Calculations on the reaction O-H* + HfCl4 → O-HfCl3* + HCl on OH/NH-covered β-Si3N4(0001), with 6.0 OH nm⁻² and 6.0 NH nm⁻² (in-plane cell area 1.50 nm², pressure of the gas 10 Pa) with transition-state theory on ωB97M-V//r²SCAN+rVV10 (remark: r2SCAN+rVV10 missed its lab check on sticking probabilities; a lower path may exist; includes a surface proton's move; the slab has a lower form) yield a log10 of the net turnover frequency in s⁻¹ at 150 °C, neglecting competing reactions of -6.6, a log10 of the net turnover frequency in s⁻¹ at 250 °C, neglecting competing reactions of -3.0, a log10 of the net turnover frequency in s⁻¹ at 350 °C, neglecting competing reactions of -1.3 and a log10 of the net turnover frequency in s⁻¹ at 450 °C, neglecting competing reactions of -1.2.
Calculations on CH3NCH2 adsorbed on Si-terminated hexagonal MoSi2(10-11) with optB88-vdW//rev-vdW-DF2 (remark: the same calculation in rev-vdW-DF2 missed its lab check on binding energies) yield a harmonic Gibbs free energy of adsorption at 10 Pa and 200 °C of -0.56 eV, a harmonic Gibbs free energy of adsorption at 10 Pa and 300 °C of -0.28 eV and a harmonic Gibbs free energy of adsorption at 10 Pa and 400 °C of 0.01 eV.
With RPBE on r²SCAN+rVV10 geometries, we obtain for tetragonal (P4mm) PbTiO3(001) sandwiched between short-circuited Pt(001) electrodes (17 cation planes thick, ending in PbO, fcc Pt strained to fit the film, single domain, with Ba in place of all the outermost cations at its top interface, polarized toward the top interface) (remark: the same calculation in HSE06 missed its lab check; carriers spilled into the film in r2SCAN+rVV10, so barriers and fields reflect a pinned band edge, not the interface) a φBn at the interface where P points from the electrode into the film of 1.02 eV, an electron barrier height for polarization directed toward the interface of -0.13 eV, an EF − EV at the interface that the polarisation points away from of 0.71 eV and a Schottky barrier for holes ΦBp (P toward the contact) of 1.86 eV.
With ωB97M-V//r²SCAN+rVV10, we obtain for the reaction ZnCl2(en)* + 2 H* (on O) → Zn vacancy holding 2 H + ZnCl2(en)(g) (en = ethylenediamine) at a top Zn atom (originally bonded to 3 O) on unmodified (10-10) surface of B4-type (wurtzite) ZnO (1.34 nm² surface cell) (remark: not checked against measurements; a state may be metastable) an energy cost of releasing the etch product from the surface into the gas phase of 3.37 eV.
With rev-vdW-DF2, we obtain for cyclo-CCHCH(O)CHCH adsorbed on Ir(211) a d(O_ads–Ir_surf), shortest of 1.96 Å, a d(C_ads–Ir_surf), shortest of 2.10 Å, an O–C bond length in the adsorbate of 1.42 Å and a longest C–C bond in the adsorbed species of 1.56 Å.
With ωB97X-D3(BJ), we obtain for gaseous NiO⁻ (quartet, anion of: nickel monoxide) (remark: a ground state's spin is unsure) a Hirshfeld charge of the nickel atom of -0.44 e, a Hirshfeld charge of the oxygen atom of -0.56 e, a Hirshfeld atomic spin population of nickel of 2.29 and a Hirshfeld atomic spin population of oxygen of 0.71.
Calculations on an epitaxial Zn film lattice-matched in plane to the bare TaC(100) substrate with RPBE (remark: the same calculation in r2SCAN+rVV10 missed its lab check on wetting; a layer relaxed to another structure in this method) yield a ΔE per atom for adding monolayer 2 from unstrained bulk metal of -0.03 eV and a ΔE per atom for adding monolayer 3 from unstrained bulk metal of 0.00 eV.
Calculations on the gas-phase dissociative electron attachment e⁻ + SnMeBr → SnMe + Br⁻ with PBE0-D3(BJ)//ωB97X-D3(BJ) (remark: not checked against measurements) yield a thermochemical onset at 0 K of 0.20 eV.
With hybrid DFT (HSE06), we obtain for N on O's site in amorphous InGaZnO4 of low density (5.24 g/cm³) (at an O site originally bonded to Zn at 2.00 Å, In at 2.04 Å, In at 2.05 Å, Fermi level at the conduction band minimum, against ½N2 and ½O2) (remark: a learned potential made the glass; not checked against measurements, and a related check on crystals missed; a single hole may be bound too weakly; one site in one model) a formation energy at charge 0 of 4.47 eV.
Calculations on an S atom (bonded to H and C, and to 2 Ru of the surface) of intact adsorbed MeSH on clean Ru(0001) surface (θ = 0.99 nm⁻²) with r²SCAN ΔSCF on r²SCAN+rVV10 geometries (remark: not checked against measurements; at best metastable, as a reacted form is lower) yield a core-level S 2p3/2 binding-energy shift (relative to S bonded to H and C in gaseous MeSH, after adding the adsorbate-free surface's work function) of -0.25 eV, an initial-state part of the S 2p3/2 shift (relative to S bonded to H and C in gaseous MeSH, after adding the adsorbate-free surface's work function) of 3.32 eV and a final-state (screening) part of the S 2p3/2 shift (relative to S bonded to H and C in gaseous MeSH, after adding the adsorbate-free surface's work function) of -3.57 eV.
With r²SCAN+rVV10, we obtain for wurtzite GaN with 16.7% Gd on the cation sublattice ((0001) film, -1% biaxial strain, one Ga40Gd8N48 SQS) an average Born effective charge of Ga perpendicular to the c axis of 2.67 e, an average Born effective charge of Ga along the c axis of 2.78 e, an average Born effective charge of Gd perpendicular to the c axis of 3.24 e, an average Born effective charge of Gd along the c axis of 3.47 e, an average Born effective charge of N perpendicular to the c axis of -2.76 e and an average Born effective charge of N along the c axis of -2.90 e.
With ωB97X-D3(BJ), we obtain for gaseous PhPO3H2⁻ (doublet, anion of: phenylphosphonic acid) (remark: the ion is at best metastable) a shortest bond distance r(P–O) of 1.480 Å, a r_max(P–O) of 1.637 Å, a length of the O–H bond of 0.965 Å, a length of the P–C bond of 1.721 Å, a length of the shortest C-C bond of 1.375 Å and a d_max(C–C bond) of 1.457 Å.
Calculations on an isolated neutral He–Mg atom pair (pair energy minus the sum of the isolated-atom energies, lowest state found) with scalar-relativistic ωB97M-V (remark: not checked against measurements) yield an interatomic potential energy U(r) at r = 3.25 Å of 0.033 eV.
Calculations on the reaction of HF with Ge(SiH3)4 in water to give GeF(SiH3)3 and SiH4 (undissociated solutes at 1 mol L⁻¹ in pure water, no explicit solvent molecules) with DLPNO-CCSD(T)/CBS//B3LYP-D4 plus ωB97M-V/SMD solvation (remark: checked against only a few measurements; the continuum hydrates HF too weakly) yield a ΔG of reaction (25 °C) of -1.6 kJ/mol.
With DFT (r2SCAN), we obtain for halite-type ZnO with magnesium replacing 8.33% of the host cations (zero stress, one Zn44Mg4O48 special quasirandom structure (SQS)) (remark: the same calculation in r2SCAN+rVV10 missed its lab check) a relative energy (wurtzite phase = 0) of 171.4 meV per formula unit.
With HSE06-D3(BJ)//r²SCAN+rVV10, we obtain for the reaction Ru(tmm)(CO)3 → Ru(tmm)(CO)2* + CO (Ru(tmm)(CO)3 = tricarbonyl(trimethylenemethane)ruthenium) at a full inhibitor layer of butyltrihydroxysilane (bound by Si(nBu)(OH)3 → SiC4H11O3* + H*; 2.8 per nm²), less one molecule per cell, on SiOCH, modeled as methylated amorphous SiO2 with 2.8 Si-CH3 and 1.4 OH per nm² (1.45 nm² supercell) (remark: not checked against measurements; from a constrained structure, not a true saddle; one patch of a glass that a learned potential made; the slab may have a lower form) an ETS relative to the separated reactants of 1.35 eV, an activation barrier from the adsorbed state of 2.16 eV and a ΔE‡ shift of the TS level by the inhibitor (inhibited − uninhibited, best site on each) of 0.19 eV.
With ωB97M-V//ωB97X-D3(BJ), we obtain for the gas-phase reaction e + CuCl(PF3) → PF3⁺ + CuCl + 2e (remark: not checked against measurements) a thermochemical onset at 0 K of 12.85 eV.
With r²SCAN on r²SCAN+rVV10 geometries, we obtain for an S atom (in SH; bonded to H, and to Hf of the surface) of reacted H2S (split into SH (on Hf) and H (on O)) on clean m-HfO2(-111) (θ = 0.76 nm⁻²) (remark: other products may be lower) a Bader charge on S in the ground state of -0.60 e, a final-state partial charge on S from Bader analysis, including the charge of the core hole of -0.34 e and a core-hole-induced increase in the adsorbate's Bader electron count (overestimates CT) of 0.30.
With transition-state theory on r²SCAN+rVV10, we obtain for the reaction RuCp2 → C10H9Ru* + H* (by C-H scission, with further changes of bonds; RuCp2 = bis(cyclopentadienyl)ruthenium) on clean C54-TiSi2(001) (in-plane cell area 1.57 nm², pressure of the gas 10 Pa) (remark: this method missed its lab check on sticking probabilities; a higher saddle may lie on the way; includes a rearrangement of the surface; other bonds change too; the adsorbed molecule has a nearly broken bond; the slab has a lower form) a log10 of the net turnover frequency in s⁻¹ at 150 °C, neglecting competing reactions of 4.2, a log10 of the net turnover frequency in s⁻¹ at 250 °C, neglecting competing reactions of 4.2, a log10 of the net turnover frequency in s⁻¹ at 350 °C, neglecting competing reactions of 4.1 and a log10 of the net turnover frequency in s⁻¹ at 450 °C, neglecting competing reactions of 4.1.
With optB88-vdW//rev-vdW-DF2, we obtain for N(CH3)2 on the silicon-terminated PtSi(011) surface, Miller index referred to axes b < a < c (remark: the same calculation in rev-vdW-DF2 missed its lab check) a formation energy relative to CH4(g), NH3(g) and H2(g) of 0.40 eV.
With HSE06-D3(BJ)//r²SCAN+rVV10, we obtain for the etch step (*Ge)2Ge(OH)2 + H2O(g) + H2O(g) → (*Ge)Ge(OH)3 + *GeH + H2O(g) (H2O breaking the Ge-Ge back bond, with a second H2O as the proton's relay; once the site has reacted with 1 H2O) on Si0.5Ge0.5(100)(2×1) with one H per dimer atom (1.22 nm² surface cell) (remark: not checked against measurements; one random arrangement of the alloy) an E_coads of both molecules before reaction (negative if bound) of -1.02 eV, a net reaction energy including product desorption, relative to the separated reactants of 0.44 eV, a ΔE_rxn (separated reactants → separated products, most favourable site found) of 0.30 eV, a reaction energy from the separated reactants to the adsorbed products, before desorption of -0.03 eV and an E_des of the gaseous product of 0.47 eV.
Calculations on diffusion of the pair of substitutional Al and a vacancy on Ti sites along the Σ5 (310)[001] symmetric tilt grain boundary in rock-salt TiN with RPBE (remark: not checked against measurements) yield a defect formation energy at the boundary minus that of the same defect in bulk TiN of -0.19 eV.
Calculations on vapor-phase Zn(O2CH) splitting into one zinc atom and O2CH with ωB97M-V//ωB97X-D3(BJ) (remark: not checked against measurements) yield a bond dissociation energy (BDE) at 0 K of 2.16 eV.
With r²SCAN-D4//ωB97X-D3(BJ), we obtain for the gas-phase reaction e + Sn(OH)4 → OH⁺ + Sn(OH)3 + 2e (remark: not checked against measurements) a thermochemical onset at 0 K of 16.55 eV.